| Formula | Space group | System | Theory | Average nearest-neighbor outward relaxation at the defect site [Å] | Greatest distance moved by any host atom [Å] |
|---|---|---|---|---|---|
| Si₄CGe₃ | Amm2 | neutral germanium antisite on the silicon site (next to 4 Ge), 32-atom cell | GGA-PBEsol | 0.040 | 0.045 |
| VZrP | Pnma | neutral vanadium vacancy defect, 24-atom cell | r²SCAN | 0.005 | 0.065 |
| AgMg₁₄Sb | P-6m2 | neutral magnesium vacancy defect (next to 2 Ag and 10 Mg), 32-atom cell | r²SCAN | -0.070 | 0.287 |
| ZrSi5C6 | R3 | neutral Si-on-C antisite (site 2 of 4), 24-atom cell | GGA-PBE | 0.275 | 0.322 |